Simulation summary

GGA-PBE predicts that SOD-magnesia has an E − E_rocksalt of 135.2 meV per atom.